compound  symmetry  case  method  remark  result  measured
ScCo0.5Pt0.5Si  Pnma, no. 62  random mixed crystal  DFT-r2SCAN  -  mean nearest neighbour distances (Co–Si) 2.36 Å; mean nearest neighbour distances (Pt–Si) 2.48 Å  -
Sr4SbAsO  I4mm, no. 107  La_Sr center, 4b position, fractional coordinates 0, 0.5, 0.16, optimal growth conditions for forming the defect  r2SCAN+rVV10 with HSE06 band edges  -  formation energy with Fermi level at valence band top (charge +1) -1.24 eV; formation energy with Fermi level at valence band top (charge 0) 0.49 eV  -
Cu2Nb8O21  C2/m, no. 12  Va_O⁰ center, Wyckoff position 8j (0.23, 0.32, 0.89), O-rich limit  DFT-r2SCAN  -  unrelaxed formation energy 4.90 eV; change of net moment 0.0 μB  -
CdSnAsP  I2_12_12_1, no. 24  O_As center, growth conditions giving the lowest defect formation energy  r2SCAN+rVV10 with HSE06 band edges  further charges may be stable  formation energy with Fermi level in mid gap 1.73 eV  -
BaLaCuS3  Pnma, no. 62  (101) slab, outermost layer Cu, subsurface S and S, from the bulk band edges  DFT-r2SCAN  -  electron affinity 3.2 eV  -
CaAuAs  P6_3/mmc, no. 194  (0001) slab, outermost layer a half layer of Ca, subsurface AuAs  DFT-r2SCAN  -  surface energy 0.9 J/m²  -
cadmium telluride (CdTe)  -  Va_Cd center  DFT-HSE06  -  metastable transition level above valence band (0/-1) 0.65 eV; metastable transition level below conduction band (0/-1) 0.87 eV; metastable transition level above valence band (-1/-2) 0.44 eV; metastable transition level below conduction band (-1/-2) 1.07 eV  -
CaGeN2  I-42d, no. 122  Va_Ge⁰ center, in the germanium-rich limit  DFT-r2SCAN  -  change of net moment 0.0 μB  -
ZrSi2  Fddd  (111) surface, ending in Si over Si and Zr  DFT-r2SCAN  -  work function 4.3 eV  ZrSi2 (Cmcm): work function 3.95 eV
GdOF  R-3m  (0001) surface, ending in F over Gd  DFT-r2SCAN  -  outer atoms move out from slab middle (F) -0.02 Å  -
Ir0.25Rh0.75O2  P4_2/mnm, no. 136  random mixed crystal  DFT-r2SCAN  -  mean nearest neighbour distances (Ir–O) 1.96 Å; mean nearest neighbour distances (Rh–O) 1.97 Å  -
rutile-type ruthenium(IV) oxide  -  (101) slab, outermost layer O, subsurface Ru  DFT-r2SCAN  -  tensile surface stress averaged over directions 0.7 N/m  -